crystal  space group  system  method  density of states within about 0.2 eV of the Fermi energy [states/eV per atom]
tetragonal Ti2MoAl intermetallic  P4/mmm, tetragonal  (110) surface plane, slab thickness = 13.7 Å  rev-vdW-DF2  1.002